First-principles data

crystal, space group, case, theory, remark, photon energy at which the absorption coefficient reaches 10 μm⁻¹ [eV], power reflection coefficient at 589 nm [%], 589 nm refractive index, extinction coefficient at 589 nm, 193 nm refractive index, extinction coefficient at 193 nm
I2 Se1 Sr2, P-3m1, -, MVS, -, 4.319, 11.26, 2.010, 0.000, 2.587, 0.968
I1 K1 Ni1 O6, P312, -1.2% uniaxial strain along [0001], RS-DDH, -, 3.704, 13.16, 2.139, 0.000, 1.770, 0.879
Al1 H5 Na2, P4/mmm, +1.2% biaxial strain in the (110) plane, DD-PBE0, -, 7.246, 5.561, 1.617, 0.000, 2.002, 0.021
Li4 S4 Zr1, I-42m, -, PBE0-1/3, -, 5.802, 10.52, 1.960, 0.000, 2.317, 1.197
YGaCO, P63mc, -, HSE06, -, 3.810, 21.50, 2.729, 0.000, 2.408, 1.190
As3 Be2 P1 Si2, C2, -, HSE06, -, 3.604, 26.99, 3.162, 0.001, 2.235, 2.994
gallium dibromide, C2/m, at 3 GPa, rev-vdW-DF2, -, 2.700, 20.82, 2.678, 0.022, 2.058, 1.374
Fr2KAlCl6, Fm-3m, -, r2SCAN, -, 6.723, 7.082, 1.725, 0.000, 2.088, 0.102
N6 Sr1, P21/m, +1.5% uniaxial strain along [100], r2SCAN, -, 4.749, 11.63, 2.035, 0.000, 1.050, 2.551
Al1 Ca2 O6 Ta1, Fm-3m, on the lattice of Sr2AlTaO6, HLE17, -, 4.522, 12.75, 2.111, 0.000, 1.990, 0.811
Mg3 Se5 Te1 Zn3, P3m1, on the lattice of Cd3Zn3Se5Te, PBEsol, -, 2.879, 23.22, 2.838, 0.233, 1.968, 2.087
LiClF6, R-3, -, r2SCAN, -, 3.298, 12.14, 2.070, 0.000, 2.257, 0.120
ZnTa2O6, P42/mnm, "+1.5% biaxial strain in the (100) plane, other dimensions held", HSE06, -, 4.809, 14.40, 2.223, 0.000, 2.615, 1.437
AgBC4N4, P-43m, -, r²SCAN+rVV10, -, 4.666, 6.186, 1.662, 0.000, 1.611, 0.007
Al2 Ga1 In3 P1 Sb5, Cm, on the lattice of In3GaAl2As5P, PBEsol, doubtful: this method may have relaxed the cell to another structure than the given one, 1.859, 45.71, 4.977, 0.973, 0.899, 2.531
Rb2Al2Se3S, Pm, -, HSE06, -, 4.853, 11.38, 2.018, 0.000, 2.610, 1.269